Simulation summary

Crystal & Space group & System & experiment & Method & Result \\
\hline
NaLaMn2O6 & R32 & - & - & r2SCAN+U & crystal density 5.77 g/cc \\
Ca5Ag3 & No. 140 & - & - & DFT-r2SCAN & crystal density 3.68 g/cc; energy relative to competing phases -5 meV/atom; cohesive energy of the solid 2.64 eV/atom; D(EF) 0.64 per eV per atom \\
Na2CuFeO4 & R-3m & - & - & r2SCAN+U & crystal density 4.61 g/cc; energy relative to competing phases 22 meV/atom \\
PbEu2SnTe4 & No. 123 & - & - & r2SCAN+rVV10 & crystal density 6.95 g/cc; energy relative to competing phases 12 meV/atom; cohesive energy of the solid 3.84 eV/atom \\
PbSb2O6-type CaSb2O6 & No. 162 & - & - & DFT-r2SCAN & crystal density 5.24 g/cc; energy relative to competing phases -78 meV/atom; cohesive energy of the solid 4.76 eV/atom \\
AgIO3 & No. 198 & - & AgIO3 (orthorhombic, Pca21): density = 5.89 g/cm³ & DFT-r2SCAN & crystal density 5.75 g/cc; cohesive energy of the solid 2.82 eV/atom \\
RaBaFe2O5 & No. 5 & - & - & r2SCAN+rVV10 & crystal density 6.28 g/cc; energy relative to competing phases 15 meV/atom; cohesive energy of the solid 5.43 eV/atom \\
Li2TiN2 & No. 164 & - & - & DFT-PBE & crystal density 3.35 g/cc; cohesive energy of the solid 4.86 eV/atom \\
Rb2AgFeCl6 & No. 160 & - & - & r2SCAN+U+rVV10 & crystal density 3.55 g/cc; D(EF) 0.11 per eV per atom \\
CaNi2Si3 & No. 119 & - & - & DFT-r2SCAN & crystal density 4.37 g/cc; cohesive energy of the solid 4.73 eV/atom; D(EF) 0.35 per eV per atom \\
Eu2AlSiO6 & No. 123 & - & - & DFT-HSE06 & crystal density 7.49 g/cc \\
ThFeCo3B & No. 191 & - & - & DFT-r2SCAN & crystal density 10.30 g/cc; energy relative to competing phases 61 meV/atom; cohesive energy of the solid 5.40 eV/atom; D(EF) 0.55 per eV per atom \\
Li3CoNiGa3 & No. 160 & no spin & - & DFT-r2SCAN & crystal density 5.84 g/cc; cohesive energy of the solid 3.09 eV/atom; D(EF) 0.44 per eV per atom \\
Mg(O2)2 & Pna21 & - & - & r2SCAN+rVV10 & crystal density 2.33 g/cc; cohesive energy of the solid 3.57 eV/atom \\
PbGeTe2 & No. 160 & - & - & r2SCAN+rVV10 & crystal density 7.29 g/cc; energy relative to competing phases 47 meV/atom; cohesive energy of the solid 3.27 eV/atom \\
Cu3FePdO8 & No. 5 & - & - & DFT-r2SCAN & crystal density 5.92 g/cc; energy relative to competing phases 23 meV/atom; cohesive energy of the solid 4.09 eV/atom \\
CaB2O4 & Pbcn & - & density = 2.7 g/cm³ (orthorhombic) & DFT-r2SCAN & crystal density 2.71 g/cc; energy relative to competing phases 22 meV/atom; cohesive energy of the solid 6.60 eV/atom \\
Sr2MnHfO6 & No. 87 & - & - & r2SCAN+U & crystal density 6.83 g/cc; energy relative to competing phases -2 meV/atom \\
Mg3AlBN4 & No. 10 & - & Mg3AlBN4 (rhombohedral): density = 2.58 g/cm³ (X-ray density) & DFT-PBE & crystal density 2.56 g/cc; energy relative to competing phases 22 meV/atom; cohesive energy of the solid 4.89 eV/atom \\
Li2OsTaO6 & R3 & - & - & DFT-r2SCAN & crystal density 7.80 g/cc; energy relative to competing phases 29 meV/atom; cohesive energy of the solid 5.83 eV/atom \\
Ag2CdSe2 & No. 164 & - & - & r2SCAN+rVV10 & crystal density 7.44 g/cc; cohesive energy of the solid 2.92 eV/atom; D(EF) 0.013 per eV per atom \\
GeAsF7 & No. 160 & - & - & rev-vdW-DF2 & crystal density 2.81 g/cc \\
SiHS & No. 146 & - & - & DFT-r2SCAN & crystal density 1.53 g/cc; energy relative to competing phases 43 meV/atom; cohesive energy of the solid 3.67 eV/atom \\
ZnIn2SiP4 & No. 121 & - & - & r2SCAN+rVV10 & crystal density 4.22 g/cc; cohesive energy of the solid 3.59 eV/atom \\